First-principles data

At the PBEsol on rescaled r2SCAN geometries level, the defect pair of ruthenium and off-center oxygen, each replacing one nickel atom, in AlNi [Pm-3m] (CsCl-type, 108-site supercell, r = 4.34 Å (lattice-site spacing 4.96 Å), sharing 1 host neighbour(s), O environment 4 Al, 1 Ni) (remark: not checked against measurements; may include binding to the vacancy beside O) shows a binding energy Eb (positive values indicate an attractive interaction) of 0.045 eV.